monoclinic ordered Hf₀.₅Ti₀.₅Se₂ (C2/c, no. 15) was studied in TPSS (remark: doubtful: it includes the strain energy of another functional's geometry), where its formation energy equals -1.27 eV/atom.
Se (C2/m) was studied in rVV10, where its lowest optical phonon at the zone centre (negative if imaginary) equals 62.57 cm⁻¹.
InSn (P4/mmm) (at 2 GPa) was studied in rMS-RPBEl, where its density of states within about 0.2 eV of the Fermi level equals 0.488 states/eV per atom and its mean Fermi velocity equals 12.23 10⁵ m/s.
Ba2PdAuP2 (P-6m2) was studied in DFT (LDA) (remark: doubtful: it includes the strain energy of another functional's geometry), where its formation energy equals -0.98 eV/atom.
tetragonal cobalt aluminum silicide Co₄Al₃Si (P4/mmm, no. 123) was studied in MACE-MPA-0 (machine-learned potential), where its volume equals 11.3 Å³/atom.
Within PET-MAD-S 1.6 (machine-learned potential), orthorhombic niobium tungsten ruthenium carbide NbWRuC₃ (Amm2, no. 38) is found to have a formation energy of -0.06 eV/atom.
tetragonal intermetallic Sc₂HfAu (P4/mmm, no. 123) was studied in DFT-PBEsol, where its elastic Debye temperature equals 235.8 K.
Within DFT-PBEsol, tetragonal copper mercury indium selenide CuHg₂InSe₄ (I4̄, no. 82) (+0.5% biaxial strain in the (001) plane) is found to have a lowest optical phonon at the zone centre (negative if imaginary) of 29.39 cm⁻¹.
triclinic ordered Mg₀.₂₅Zn₀.₇₅GeAs₂ (P1, no. 1) was studied in rev-vdW-DF2 (remark: doubtful: it includes the strain energy of another functional's geometry), where its energy of mixing from ZnGeAs2 and MgGeAs2 in the Pna21 structure equals 5.088 meV/atom.
Sc2Zr2Cu (I4/mmm) (on the lattice of Sc2Zr2Ag) was studied in DFT-PBEsol, where its resistivity times mean free path, ρλ (along c) equals 14.64 10⁻¹⁶ Ω m².
Within DFT-PBEsol, rhombohedral potassium barium tin iodide K₂BaSnI₆ (R3, no. 146) (+0.8% uniaxial strain along [11-20]) is found to have a lowest optical phonon at the zone centre (negative if imaginary) of 25.87 cm⁻¹.
Within PET-MAD-S 1.6 (machine-learned potential), rhombohedral ordered ZnSe₀.₅Te₀.₅ (R3̄m, no. 166) is found to have a shear modulus (Hill average) of 34.06 GPa, a Young's modulus (Hill average) of 87.56 GPa, an elastic constant C11 of 112.2 GPa, an elastic constant C12 of 47.29 GPa, an elastic constant C13 of 44.27 GPa and an elastic constant C33 of 116.6 GPa.
Within PET-OMAD-S (machine-learned potential), RuAl2 (I4/mmm) (+2.25% uniaxial strain along [001]) is found to have a lowest optical phonon at the zone centre (negative if imaginary) of 226.2 cm⁻¹.
hexagonal silver gold iodide AgAuI₂ (P6₃/mmc, no. 194) was studied in DFT-PBEsol (remark: doubtful), where its static dielectric constant equals 8.1.
Within DFT (LDA), cubic intermetallic Co₃Ni (Pm3̄m, no. 221) is found to have a net magnetic moment of 1.33 μB/atom.
Within DFT-r2SCAN, hexagonal calcium copper phosphide CaCuP (P6₃/mmc, no. 194) is found to have a volume of 18.4 Å³/atom.